DFT results

Compound & Symmetry & System & Method & Result \\
\hline
SrPdP & P6$_{3}$/mmc & - & r2SCAN meta-GGA & electron phonon coupling lambda 0.47; three lowest branches share of lambda 33 %; superconducting temperature 0.72 K; superconducting temperature anisotropic 1.1 K; superconducting temperature by McMillan's formula 0.83 K; superconducting temperature by Allen and Dynes formula 0.84 K \\
Sr$_{3}$(AsO$_{4}$)$_{2}$ (strontium arsenate) & R$\bar{3}$m & - & r2SCAN meta-GGA & strongest infrared line 803 cm-1; strongest infrared line's intensity 2251 km/mol; total infrared intensity 6667 km/mol; highest polar longitudinal frequency 934 cm-1 \\
Mn$_{2}$SnF$_{8}$ & C2/m & - & r2SCAN+U and HSE06 & highest polar longitudinal frequency 660 cm-1 \\
Sr$_{2}$ScAlO$_{5}$ & Ima2 & electrons & r2SCAN with spin–orbit coupling & highest power factor over relaxation time (300 K) 3.0 ×10¹⁰ W/(m K² s); highest power factor over relaxation time (600 K) 8.1 ×10¹⁰ W/(m K² s); highest power factor over relaxation time (900 K) 14 ×10¹⁰ W/(m K² s) \\